DFT results

[hybrid DFT (HSE06)] NaAg3HfTe4 [P-43m], uniaxially strained by +1.6% along [001]: computed band gap = 2.4 eV